First-principles data

1. La2NiRh3As4 (P-4m2): r²SCAN permittivity at 633 nm (ε1) 1.4, permittivity at 633 nm (ε2) 11
2. trigonal ZrV₈W₃ (P3m1, #156): r²SCAN permittivity at 633 nm (ε1) 4.5, permittivity at 633 nm (ε2) 37
3. orthorhombic TbNiSi₂ (Cmcm, #63): r²SCAN permittivity at 633 nm (ε1) 4.2, permittivity at 633 nm (ε2) 18
4. orthorhombic La₄BiNSe₂ (Cmcm, #63): r²SCAN+rVV10 permittivity at 633 nm (ε1) 6.9, permittivity at 633 nm (ε2) 5.7
5. rhombohedral MgSn₂ (R3̄m, #166): r²SCAN permittivity at 633 nm (ε1) 2.8, permittivity at 633 nm (ε2) 48
6. hexagonal Sc₆FeS₂ (P6̄2m, #189): r²SCAN permittivity at 633 nm (ε1) 1.2, permittivity at 633 nm (ε2) 16
7. tetragonal ScHfFe₂ (P4/mmm, #123): r²SCAN permittivity at 633 nm (ε1) -2.0, permittivity at 633 nm (ε2) 23
8. HfRh3Zn2 (P-3m1): r²SCAN permittivity at 633 nm (ε1) 1.7, permittivity at 633 nm (ε2) 21
9. tetragonal HfCo₂RuB (P4/mmm, #123): r²SCAN permittivity at 633 nm (ε1) 16, permittivity at 633 nm (ε2) 20
10. monoclinic V₄W₅Mo₄ (C2/m, #12): r²SCAN permittivity at 633 nm (ε1) -1.3, permittivity at 633 nm (ε2) 26
11. tetragonal CaPd₂Zn₉ (I4₁/amd, #141): r²SCAN permittivity at 633 nm (ε1) -16, permittivity at 633 nm (ε2) 18
12. La4RuAu3 (Pm): r²SCAN permittivity at 633 nm (ε1) -2.9, permittivity at 633 nm (ε2) 17
13. FeNi2Pt (I-4m2): r²SCAN permittivity at 633 nm (ε1) -6.2, permittivity at 633 nm (ε2) 36
14. tetragonal Y₅AlTe₄ (I4/m, #87): r²SCAN+rVV10 permittivity at 633 nm (ε1) 3.2, permittivity at 633 nm (ε2) 8.6
15. orthorhombic PtAgAu₄ (Cmc2₁, #36): r²SCAN permittivity at 633 nm (ε1) -9.9, permittivity at 633 nm (ε2) 14
16. tetragonal Ni₆RuPt (P4/mmm, #123): r²SCAN permittivity at 633 nm (ε1) -13, permittivity at 633 nm (ε2) 31